{"compound": "monoclinic ZnGaInO4", "space_group": "#10", "system": "indium–oxygen divacancy, with its cations ordered, on the In site with 6 O neighbours at a mean 2.19 Å and the O site with 3 In + 1 Zn neighbours at a mean 2.12 Å, net spin 1 μB at charge +2 and 2 μB at charge +1, in a metastable form at charge +1", "method": "DD-r²SCAN", "remark": "one charge is never the lowest (negative U); such values missed their lab check", "vertical photoionization energy for electron emission from charge state +1 [eV]": 1.61, "vertical optical emission energy, defect to valence band, charge +1 before capture [eV]": 2.47}
{"compound": "SiH2(NHtBu)2 adsorbed on bare Ru(0001)", "system": "coverage 0.63 per nm², reacted: split into SiC8H21N2 (on Ru) and H (on Ru), 1 Si-H bond opened", "method": "r²SCAN+rVV10", "remark": "this method missed its lab check; other products may be lower", "reactive chemisorption energy, gas-phase reference (negative = exothermic) [eV]": -4.34}
{"compound": "low quartz (SiO2)", "system": "C substituting for Si complexed with N substituting for O, charge 0, C1 symmetry, atom: the defect's C, with 3 O and 1 N as neighbours", "method": "r2SCAN", "highest local vibrational mode (LVM) frequency with only this atom allowed to move [cm^-1]": 976, "second-highest vibrational wavenumber from the single-atom partial Hessian (all other atoms frozen) [cm^-1]": 920, "single-atom vibrational frequency in the softest direction with all other atoms frozen [cm^-1]": 849}
{"compound": "diamond cubic Si", "space_group": "Fd-3m", "system": "Pt on Si's site next to interstitial H, charge +1", "method": "r2SCAN", "remark": "such values missed their lab check; one k-point can split like atoms by about 0.3 eV; the frozen core may make Si's shifts 10 to 20% too large", "defect-induced change in the 2p binding energy of one silicon atom 1.9 Å from the center of the defect (initial-state model, relative to the perfect crystal) [eV]": 0.75, "ΔE_B(Si 2p) relative to the perfect crystal (initial state, mean of 2 atoms 2.4 Å from the defect centre) [eV]": 0.71, "ΔE_B(Si 2p) relative to the perfect crystal (initial state, mean of 2 atoms 3.2 Å from the defect centre) [eV]": 0.14, "ΔE_B(Si 2p) relative to the perfect crystal (initial state, mean of 2 atoms 3.4 Å from the defect centre) [eV]": 0.29, "ΔE_B(Si 2p) relative to the perfect crystal (initial state, mean of 2 atoms 3.6 Å from the defect centre) [eV]": 0.37, "ΔE_B(Si 2p) relative to the perfect crystal (initial state, mean of 2 atoms 3.8 Å from the defect centre) [eV]": 0.24}
{"compound": "HfO2, orthorhombic, space group Pbcn (No. 60)", "system": "clamped to the polar phase's (101) plane at +1% biaxial strain, in its own lowest orientation", "method": "r²SCAN+rVV10", "remark": "not checked against measurements", "energy difference from the polar Pca2_1 film, E − E_film(Pca2_1) [meV per formula unit]": 76.4}
{"compound": "amorphous Al2O3 with 7.2 OH per nm²", "system": "reaction [C5H9O2]* + MoO2Cl2 → Cl* + [C5H9O2]MoO2Cl at a full inhibitor layer of pivalic acid (bound by tBuCOOH + OH* → C5H9O2* + H2O; 3.6 per nm²), less one molecule per cell,, 1.11 nm² cell, gas at 10 Pa", "method": "transition-state theory on ωB97M-V//r²SCAN+rVV10", "remark": "not checked against measurements; from a constrained structure, not a true saddle; one patch of a glass that a learned potential made; the products lie above the transition state; the slab has a lower form; with estimated vibrations", "log10 of the site-normalized net reaction rate in s⁻¹ at 250 °C, with competing channels neglected": -8.6, "log10 of the site-normalized net reaction rate in s⁻¹ at 400 °C, with competing channels neglected": -6.7, "log10 of the site-normalized net reaction rate in s⁻¹ at 550 °C, with competing channels neglected": -5.5}